Computed values

| Compound | Symmetry | System | Method | Surface energy γ [J/m^2] |
|---|---|---|---|---|
| YNi4Al8 | I4/mmm | (110) surface, ending in half a plane of YNi2 over 2 Al | DFT-r2SCAN | 2.09 |
| BiCo₂BP₂O₁₀ | P2₁/m | (010) surface plane, outermost layer half a plane of O, subsurface half a plane of O, P, Co, O, O, BiBO₂, O, O, Co, P and 2 O | r2SCAN+U | 1.30 |
| Ca₃Bi₂Te₆ | R3̄m | (0001) surface plane, outermost layer Te, subsurface Bi | r2SCAN+rVV10 | 0.14 |
| Cu₄Si | I4/m | (101) surface plane, outermost layer Cu, subsurface Cu and Si | DFT-r2SCAN | 1.62 |
| SnS₂ | Fd3̄m | (100) surface plane, outermost layer SnS₂, subsurface SnS₂ | DFT-r2SCAN | 0.39 |
| Ba₂InAlO₅ | P6₃/mmc | (0001) surface plane, outermost layer half a plane of BaO, subsurface Al | DFT-r2SCAN | 1.17 |
| Y3BiO7 | P-1 | (102) surface, ending in 3 O over 3 O and O | DFT-r2SCAN | 0.90 |
| Ti4C3N | R-3m | (0001) surface, ending in half a plane of N over Ti | DFT-r2SCAN | 3.27 |